First-principles data

Within HISS, a sheet of H2Cd2O3 in P-3m1 (1 layer) is found to have a conduction band minimum below the vacuum level of 1.83 eV.

Within DFT (PBEsol), GaTaO4 in No. 109 is found to have a bulk elastic modulus of 222 GPa.

Sc2WBiO8 in Cmmm was studied in WC, where its calculated electronic band gap equals 0.00 eV.

Within EV93, the (001) surface of W2P3 in C2/m (7.6 Å film) is found to have an electron work function of 4.23 eV.

Manganese-site rhenium (ReMn) in Mn2Al in No. 139 (sublattice concentration 1/18) was studied in MACE-MPA-0 (machine-learned potential), where its substitution energy equals 0.09 eV.

Sn3Ge3Si2 in Pm was studied in DFT-LDA, where its density of states within about 0.4 eV of the Fermi energy equals 0.069 states/eV per atom.

Within r2SCAN meta-GGA, the (001) surface of Ca2W2N5 in C2/m (17.1 Å film) is found to have a mean nearest-neighbour (NN) spacing of 1.979 Å, a film thickness t from the outermost nuclear positions of 15.97 Å and a separation of the closest pair of atoms of 1.763 Å.

A (11-20)-oriented surface of KLaSSe in No. 160 (thickness t = 6.5 Å) was studied in r2SCAN meta-GGA, where its surface energy equals 0.73 J m⁻².

A (010)-oriented surface of Zr6N5O in No. 12 (thickness t = 4.8 Å) was studied in r2SCAN meta-GGA, where its density of states within about 0.2 eV of the Fermi energy equals 0.699 states/eV per atom.

Within r2SCAN meta-GGA, barium-site bismuth (BiBa) in Ba2NbIrO6 in No. 225 (sublattice concentration 1/8) is found to have an a-axis lattice constant of 8.149 Å, an avg. dopant–NN distance (12 neighbors) of 2.859 Å and an atomic volume change ΔΩ/Ω0 of 0.952 %.

A (100)-oriented surface of orthorhombic Ag3Sn (thickness t = 9.6 Å) was studied in DFT (PBEsol), where its density of states within about 0.2 eV of the Fermi energy equals 0.271 states/eV per atom.

Within r2SCAN-L, selenium-site tellurium (TeSe) (3-fold site) in Co4InSe8 in No. 119 (sublattice concentration 1/16) is found to have a substitution energy of 0.20 eV.

A neutral selenium self-interstitial (Se_i) in Cd3Zn3S4Se2 in No. 1 (36-atom cell, μi = μi(pure element)) was studied in PET-OMat-S (machine-learned potential), where its energy of formation equals 1.69 eV.

A neutral vacancy on the hafnium sublattice (VHf) (site 2 of 4) in Hf7C3 in No. 166 (30-site supercell, μ_Hf at the Hf-rich limit) was studied in DFT (PBEsol), where its energy of formation equals 8.00 eV.

Te substituting for As (site 4 of 4) in In6GaP3As4 in R3m (1 in 16) was studied in r2SCAN meta-GGA, where its a-axis lattice constant equals 4.236 Å, its lattice parameter c equals 72.67 Å, its avg. dopant–NN distance (4 neighbors) equals 2.861 Å and its atomic volume change ΔΩ/Ω0 equals 1.506 %.

Neutral hydrogen in an interstitial position (H_i) in CsRb2BiF6 in No. 146 (periodic cell with 40 atoms) was studied in MS0, where its calculated largest energy gap near the Fermi level equals 3.284 eV and its calculated E_gap (HOMO-LUMO) equals 0.000 eV.